r²SCAN+rVV10 run on bare TiN(100), reaction [C6H6N]* + TiBr4 → Br* + [C6H6N]TiBr3 at a full inhibitor layer of aniline (bound by aniline → C6H6N* + ½ H2; 4.5 per nm²), 1.78 nm² cell finished: reacting Ti-N distance at the transition state = 3.42 angstrom, TS Br···Ti distance, shorter reacting contact = 2.48 angstrom, longer of the two reacting Br-Ti distances at the TS = 3.15 angstrom